{"formula": "corundum-type gallium oxide", "case": "-1% (11-20) biaxial strain", "xc": "GFN1-xTB (tight binding)", "energy relative to the unstrained cell [meV/atom]": 1.407, "mean in-plane stress, positive in tension [GPa]": -2.239}